Compound; Space group; Case; Method; Remark; Result
As2 Ge1 Te4; No. 166; rhenium at the tellurium position (Re_Te) (3-fold site), on 1 of 16 sublattice sites; r2SCAN+rVV10; -; "average bond length at the dopant site (3 nearest neighbors) 2.396 Å; relative change in volume per atom -3.726 %"
Mn4 O8 Sn1; No. 12; phosphorus at the oxygen position (P_O) (site 2 of 3), on 1 of 16 sublattice sites; HSE06; not the ground state; "average bond length at the dopant site (3 nearest neighbors) 2.211 Å; relative change in volume per atom -3.546 %"
Al4 S1 Se2 Te1; No. 156; iodine at the sulfur position (I_S), on 1 of 4 sublattice sites; rev-vdW-DF2; doubtful: the cell, or its vacuum, may be too small for this result; average bond length at the dopant site (3 nearest neighbors) 2.913 Å
C3 Cu2 S3; No. 2; palladium at the copper position (Pd_Cu) (site 3 of 3), on 1 of 8 sublattice sites; PBEsol; doubtful: the cells may differ in a second way, such as a distortion that only some of them made, so their differences needn't come from the stated change; average bond length at the dopant site (3 nearest neighbors) 2.298 Å
hP16-tungsten triboride; No. 194; oxygen at the boron position (O_B), on 1 of 36 sublattice sites; r²SCAN; doubtful: a label or description may not fit the structure that was computed; average bond length at the dopant site (3 nearest neighbors) 1.916 Å
K2CaSnO4; P2/m; F substituting for O (next to 1 Ca and 2 Sn), 1 in 16; r²SCAN; doubtful: the result may have an error that comes from the set-up or the analysis; average bond length at the dopant site (3 nearest neighbors) 2.460 Å
B1 K2 Li1 O3; No. 5; mercury at the boron position (Hg_B), on 1 of 4 sublattice sites; r²SCAN; doubtful; average bond length at the dopant site (3 nearest neighbors) 2.074 Å
RbP2H3O6; P-1; Se substituting for P (site 2 of 2), 1 in 4; r²SCAN; -; "average bond length at the dopant site (3 nearest neighbors) 1.728 Å; relative change in volume per atom 5.047 %"
O12 Y4 Zr3; No. 2; phosphorus at the oxygen position (P_O) (site 1 of 6), on 1 of 24 sublattice sites; HSE06; doubtful: the result may have an error that comes from the set-up or the analysis; average bond length at the dopant site (3 nearest neighbors) 2.535 Å
Ba2 Bi1 O6 Ta1; No. 148; tungsten at the barium position (W_Ba), on 1 of 6 sublattice sites; HSE06; -; "average bond length at the dopant site (3 nearest neighbors) 2.169 Å; relative change in volume per atom -3.041 %"
Ge1 O4 Ti1; No. 26; chlorine at the oxygen position (Cl_O) (next to 2 Ge and 1 Ti), on 1 of 16 sublattice sites; PBEsol; -; "average bond length at the dopant site (3 nearest neighbors) 2.570 Å; relative change in volume per atom 13.92 %"
Ag1 Nb3 O8; No. 8; sulfur at the oxygen position (S_O) (site 7 of 8), x_S = 12.5%; HSE06; -; "average bond length at the dopant site (3 nearest neighbors) 2.463 Å; relative change in volume per atom 20.85 %"
4Hb-TaSe2; P63/mmc; Sb substituting for Se (site 2 of 2), 1 in 32; r2SCAN+D3(BJ); doubtful: the cells may differ in a second way, such as a distortion that only some of them made, so their differences needn't come from the stated change; average bond length at the dopant site (3 nearest neighbors) 2.803 Å
La2FeSnO6; R-3; Zr substituting for La, 1 in 6; r²SCAN; not the ground state; "average bond length at the dopant site (3 nearest neighbors) 2.008 Å; relative change in volume per atom 0.846 %"
orthorhombic InS; Pnnm; Be substituting for S, 1 in 16; PBEsol; -; "average bond length at the dopant site (3 nearest neighbors) 2.342 Å; relative change in volume per atom 2.619 %"
Ga8Te3Se5; Pm; As substituting for Te (site 1 of 3), 1 in 6; r2SCAN+D3(BJ); doubtful: the k-mesh, or the interpolation on it, may be too coarse; average bond length at the dopant site (3 nearest neighbors) 2.417 Å